{"compound": "ordered Hf0.5Ti0.5GeO4", "space_group": "I-4", "method": "DFT-LDA", "V/N [Å³ per atom]": 9.6}
{"compound": "alpha-Bi", "system": "(10-11)-oriented surface, 14.8-Å-thick slab", "method": "DFT (PBE)", "surface energy σ [J m-2]": 0.33, "expt.": "Bi (phase not stated): mean surface energy = 0.55 J/m² (523 K)"}
{"compound": "HfZr2N3", "space_group": "P21/m", "method": "MACE-MPA-0 (machine-learned potential)", "arithmetic mean of the Voigt and Reuss shear moduli [GPa]": 130.1, "Hill Young's modulus EH [GPa]": 334.0}
{"compound": "Nb2Ta3Si4C", "space_group": "Imm2", "method": "DFT (r2SCAN)", "computed band-gap energy [eV]": 0.00}
{"compound": "GaIn2Te2Se", "space_group": "P3m1", "system": "Zn substituting for Ga, site fraction 1/4", "method": "DFT (PBEsol)", "substitution energy E_sub [eV]": 0.05}
{"compound": "Ga2Se3", "system": "slab model of the (010) surface, t ≈ 12 Å, outermost Se atoms replaced with Te", "method": "DFT (PBEsol)", "average nearest-neighbour interatomic distance [Å]": 2.401, "thickness excluding van der Waals radii [Å]": 10.69, "substituent–host NN distance in the slab [Å]": 2.510}
{"compound": "face-centered cubic Pd", "system": "(0 0 1)-oriented surface, 17.7-Å-thick slab", "method": "DFT (PBEsol)", "remark": "doubtful: it includes the strain energy of another functional's geometry", "surface energy σ [J m-2]": 1.93, "expt.": "Pd (fcc, Fm-3m): mean surface energy = 2.1 J/m²"}
{"compound": "L10 CuAu", "space_group": "P4/mmm", "system": "Ag substituting for Cu, 12.5% Ag substitution", "method": "DFT (PBEsol)", "density of states N(E) averaged over approximately EF ± 0.4 eV [states/eV per atom]": 0.286}